{"compound": "lead titanium tin oxide Pb2TiSnO6", "space_group": "Amm2, #38", "system": "neutral point defect V_O (site 5 of 5), supercell size: 30 atoms", "method": "GGA-PBEsol", "mean outward shift of the defect site's first shell of neighbours [Å]": -0.341, "largest shift of a host atom [Å]": 0.654}